Simulation summary

formula	space group	method	result
ScZrS3	P-6c2	PBEsol	elastic constant C33 163.7 GPa; elastic constant C44 47.70 GPa; highest zone-centre vibration of the computed cell 358.5 cm⁻¹; Poisson's ratio (Hill average) 0.174; longitudinal speed of sound in a polycrystal 5.146 km/s; transverse speed of sound in a polycrystal 3.234 km/s
Ta5W4	I4/mmm	PBEsol	elastic constant C33 383.5 GPa; elastic constant C44 71.01 GPa; Poisson's ratio (Hill average) 0.359; longitudinal speed of sound in a polycrystal 4.440 km/s; transverse speed of sound in a polycrystal 2.082 km/s; elastic Debye temperature 273.3 K